According to rev-vdW-DF2, an ordered monolayer of the alkyne C8H6 (R-C≡CH → RCC* + ½ H2, R = phenyl) on pristine Pt(111) (remark: this kind of calculation missed its lab check; at one density or more, includes a rearrangement of the surface) has a molecular areal density of lowest energy per molecule (candidates 3.75, 4.28 and 5) of 3.75 molecules/nm².
At the BEEF-vdW on rev-vdW-DF2 geometries level, an ordered monolayer of the carboxylic acid C12H24O3 (R-COOH → RCOO* + H*, R = 11-hydroxyundecyl, H* on a surface anion) on adsorbate-free rutile-type TiO₂(110) (remark: this kind of calculation missed its lab check; sensitive to the slab's thickness; at one density or more, not every molecule is bonded to the surface; at one density or more, protons moved, so the layer isn't quite the equation's product) shows a molecular areal density of lowest energy per molecule (candidates 2.61, 3.49 and 5.23) of 3.49 molecules/nm².
According to BEEF-vdW on rev-vdW-DF2 geometries, an ordered monolayer of the sulfonic acid C6H6O3S (R-SO3H → RSO3* + H*, R = phenyl, H* on a surface anion) on bare w-ZnO(101̄0) (remark: this kind of calculation missed its lab check) has a molecular areal density of lowest energy per molecule (candidates 2.39, 2.98 and 3.98) of 2.98 molecules/nm².
At the optB88-vdW on rev-vdW-DF2 geometries level, an ordered monolayer of the carboxylic acid C7H5F9O2 (R-COOH → RCOO* + ½ H2, R = 1H,1H,2H,2H-perfluorohexyl) on pristine Cu(100) (remark: this kind of calculation missed its lab check) shows a molecular areal density of lowest energy per molecule (candidates 2.25, 2.63 and 3.16) of 2.25 molecules/nm².
According to BEEF-vdW on rev-vdW-DF2 geometries, an ordered monolayer of the silanetriol C18H40O3Si (O-H* + R-Si(OH)3 → O-Si(OH)2R* + H2O, R = octadecyl) on hydroxylated rutile SnO2(110), with 4.7 terminal OH and 4.7 bridging OH per nm² (remark: this kind of calculation missed its lab check; sensitive to the slab's thickness; the silanes aren't cross-linked) has an energetically most favourable coverage on a per-molecule basis, of 3.11 and 4.66 of 3.11 molecules/nm².
According to r²SCAN+rVV10 on rev-vdW-DF2 geometries, an ordered monolayer of the aminosilane C15H36N2Si (O-H* + R-SiMe2(NMe2) → O-SiMe2R* + HNMe2, R = 11-aminoundecyl) on 4H-SiC(0001), with one OH on each top Si atom (remark: this kind of calculation missed its lab check; on the hexagonally stacked one of this polytype's two terraces) has a molecular areal density of lowest energy per molecule (candidates 2.04, 2.44 and 3.05) of 2.04 molecules/nm².
At the BEEF-vdW on rev-vdW-DF2 geometries level, an ordered monolayer of the phosphonic acid C6H2F5O3P (R-PO(OH)2 → RPO3H* + ½ H2, R = pentafluorophenyl) on bare RuAl(110) (remark: this kind of calculation missed its lab check; r2SCAN+rVV10's magnetism here may be an artefact) shows a molecular areal density of lowest energy per molecule (candidates 2.66, 3.19 and 3.99) of 3.99 molecules/nm².
At the optB88-vdW on rev-vdW-DF2 geometries level, an ordered monolayer of the amine C8H19N (R-NH2 → RNH2*, R = octyl) on pristine Pd(111) (remark: this kind of calculation missed its lab check; r2SCAN+rVV10's magnetism here may be an artefact) shows a molecular areal density of lowest energy per molecule (candidates 3.81, 4.36 and 5.09) of 3.81 molecules/nm².